Computed values

Compound & Space group & Case & Method & Remark & Result \\
\hline
N at the Σ5 (001) twist boundary in face-centred cubic Rh & - & 0.72 nm² per solute atom & r²SCAN & only its sign was checked against measurements & Rice-Wang change in the work of separation per solute atom (negative if embrittling) (solute left where the cleavage finds it) -0.71 eV; change in the work of separation per area (solute left where the cleavage finds it) -0.16 J/m² \\
lone Nb adatom at a step of Ni(100) whose edge runs along a close-packed row & - & - & RPBE & the same calculation in r2SCAN+rVV10 missed its lab check on barriers; the adatom is metastable, as it's lower once it enters or rearranges the surface & hopping barrier on the upper terrace 0.941 eV; hopping barrier along the step's foot 0.450 eV; barrier for descending the step by a hop, from its upper edge 1.672 eV; Ehrlich-Schwoebel barrier by a hop (descent saddle less terrace saddle) 0.930 eV; barrier for descending the step by exchange, from its upper edge 0.393 eV; Ehrlich-Schwoebel barrier by exchange (descent saddle less terrace saddle) -0.349 eV \\
the reaction CoH(PF3)4* → CoH(PF3)3* + PF3* on Si-terminated CoSi2(111) precovered with 4.7 I per nm² & - & 1.49 nm² cell & harmonic transition-state theory on RPBE//rev-vdW-DF2 & only an estimate, as no saddle converged; may be too fast, as any rise to the separated fragments isn't counted & log10 of the reaction probability per collision from the gas (300 °C, if the layer doesn't block it) -22.9 \\
Si22C22O33H66 supercell representing low-k OSG (SiCOH) with one terminal methyl per Si & - & reaction Si-O + H2S → Si-SH + H-O of one molecule with one Si-O bond, reactant complex at a single typical site: bond length 1.62 Å, Si under attack with 3 O and 1 C neighbors, departing O with 2 Si neighbors and a bond angle of 148° & r2SCAN+rVV10 & the glass is a bond-switching model & Bader charge of the attacked Si 3.16 e; Bader charge of the leaving O -1.64 e; Bader charge of the molecule's S 0.00 e; Bader charge of the transferred H 0.02 e \\
MgCp2 adsorbed on amorphous Al2O3 with 7.2 F per nm² & - & not dissociated, surface concentration 0.90E14 cm-2 & r2SCAN+rVV10 & partly dissociated, with a bond stretched by over 18%; one small patch, and a learned potential made the glass; the surface is metastable, as it has a lower form; a bond of the surface opens & net Bader charge on the adsorbate 0.15 e; vacuum level shift on adsorption -1.16 eV \\
IrAl & Pm-3m & W_Ir & RPBE on r2SCAN geometries & not checked against measurements; may not be converged with the cell's size & solution energy (against bulk W and bulk Ir) 2.01 eV \\
monoclinic HfO2 & P2_1/c & Pd_Hf, charge -1, spin 1/2, about C1 symmetry, nucleus: Hf with 7 O at 1.99 to 2.30 Å, 3.92 Å from the atom with the most spin & HSE & hardly checked against measurements for such a metal; the isotropic part lacks core polarization & isotropic ¹⁷⁷Hf hyperfine coupling a 8.92 MHz; axial ¹⁷⁷Hf hyperfine coupling b (A∥ = a + 2b) 1.12 MHz \\
InP & F-43m & PKA on the In sublattice, PKA bonded to 4 P, 144-atom supercell, T = 0 K, recoil about 3° off [-1-1-1] and 68° from the direction to a bonded neighbor, impact parameter 2.2 Å with the P atom 4.4 Å ahead, single trajectory at a PKA energy of 10.9 eV & RPBE on r2SCAN geometries & not checked against measurements; may be off, as a trajectory didn't conserve energy well & potential energy over the perfect crystal's (at the trajectory's highest frame) 8.12 eV \\
MoC & P-6m2 & Ir in solid solution, chemical potentials bounded by the elemental phases or spontaneous vacancy formation, competing compounds not considered & PBEsol on r2SCAN geometries & the same calculation in r2SCAN missed its lab check; may not be converged with the cell's size; this route is in doubt & equilibrium activation energy of diffusion by C vacancies, from its most stable site (Mo-rich) 8.68 eV; equilibrium activation energy of diffusion by C vacancies, from its most stable site (C-rich) 10.03 eV \\
ordered Hf0.5Zr0.5O2 & Pc & N_O-Y_Hf complex, +2 charge state, polar o-phase, Hf and Zr ordered on alternate (001) planes, O site with O–Zr = 2.04–2.16 Å (×2) and O–Hf = 2.13 Å (×1) & r²SCAN & such values missed their lab check & initial-state O 1s binding-energy shift from the perfect crystal (one atom 2.9 Å from the defect's centre) -0.11 eV; initial-state O 1s binding-energy shift from the perfect crystal (one atom 3.0 Å from the defect's centre) 0.41 eV; initial-state O 1s binding-energy shift from the perfect crystal (one atom 3.2 Å from the defect's centre) 0.56 eV; initial-state O 1s binding-energy shift from the perfect crystal (one atom 3.3 Å from the defect's centre) 0.33 eV; initial-state O 1s binding-energy shift from the perfect crystal (one atom 3.6 Å from the defect's centre) -0.04 eV; initial-state O 1s binding-energy shift from the perfect crystal (one atom 3.8 Å from the defect's centre, the lower in value of 2 sorts there) 0.30 eV \\
a-InGaZnO4 terminated by OH at an areal density of 6.9 nm⁻² & - & band of the Si-H stretch of SiH3 bonded to O (the highest in wavenumber of 3 such; one mode per cell) at the reacting site before the step O-H* + O-SiH3* → (O)2SiH2* + H2 (earlier: SiH3(NiPr2) binds at O-H and loses NiPr2 as HNiPr2), A_cell = 1.2 nm² & r2SCAN+rVV10 & such values missed their lab check in r2SCAN+rVV10; one small patch, and a learned potential made the glass & harmonic wavenumber 2231 cm-1; anharmonic wavenumber (Morse estimate) 2153 cm-1; harmonic wavenumber with D in place of H 1606 cm-1 \\
isolated C adatom on single-layer WS2 & - & - & transition-state theory on r2SCAN+rVV10 & this method missed its lab check on barriers; assumes that the spin changes freely along the path & rate per path of hopping in the easiest direction (25 °C) 0.47 s⁻¹; rate per path of hopping in the easiest direction (100 °C) 170 s⁻¹; rate per path of hopping in the easiest direction (250 °C) 140000 s⁻¹; rate per path of hopping in the easiest direction (400 °C) 5.8e+06 s⁻¹ \\
N-adatom 2×2 surface of GaN(0001), covered with H & - & reaction Zn(C2H5)2(g) + H* → ZnC2H5* + C2H6(g) (exchange with a surface group; the molecule's C atom bonds to the surface group's H atom, and the rest of the molecule stays on the surface) at a surface N adatom, lateral cell area of 1.05 nm² & r2SCAN+rVV10 & - & C-H distance at the transition state (a bond that the reaction forms) 1.46 Å; Zn-C distance at the transition state (a bond that the reaction breaks) 2.21 Å; N-H distance at the transition state (a bond that the reaction breaks) 1.35 Å; lower bound on the transition state's imaginary frequency 1500 cm-1 \\
ZrO2(-111) (monoclinic, fluorinated, 18.0 F/nm²) & - & recoil ejection of O from the surface, kick 50° from the outward normal at a random open azimuth to the O atom with 3 O-Zr bonds to the surface, 1.89 Å below the highest atom, 1.33 nm² cell at 0 K & r²SCAN & not checked against measurements & frozen-atom removal energy (to take neutral O far away with every atom frozen) 9.50 eV \\
hexagonal La2O3 & - & C_La, total magnetization (μB): 1 for q = 0, 0 for q = -1, metastable minimum for q = 0 & HSE & it has rearranged away from the named sites; one charge is never the lowest (negative U); other motions may carry the capture; one vibration describes it poorly; such barriers missed their lab check, and real ones can be far lower & Marcus capture barrier (electron capture at charge 0) 0.06 eV \\
clean InAs(111)B-(2×2) surface & - & reaction PH3(g) → PH2* + H* (dissociative adsorption) at two atoms of one trimer (bare As and bare As), lateral cell area of 1.92 nm² & transition-state theory on HSE06-D3(BJ)//r2SCAN+rVV10 & r2SCAN+rVV10 missed its lab check on barriers & log10 of the rate of crossing the barrier in s⁻¹ (from the gas at 1 Torr, per free site, 400 °C) -10.8; log10 of the rate of crossing the barrier in s⁻¹ (from the gas at 1 Torr, per free site, 550 °C) -8.1; log10 of the rate of crossing the barrier in s⁻¹ (from the gas at 1 Torr, per free site, 700 °C) -6.2; log10 of the rate constant of crossing the barrier in s⁻¹ (from the adsorbed state, 400 °C) -4.8; log10 of the rate constant of crossing the barrier in s⁻¹ (from the adsorbed state, 550 °C) -1.6; log10 of the rate constant of crossing the barrier in s⁻¹ (from the adsorbed state, 700 °C) 0.5 \\